DFT results

Compound	Case	Theory	Mean in-plane stiffness (2D Young's modulus) [N/m]
Hf3SeS5	two-dimensional crystal	PBEsol	79.27
AlB2N3	two-dimensional crystal	SevenNet-l3i5 (machine-learned potential)	155.2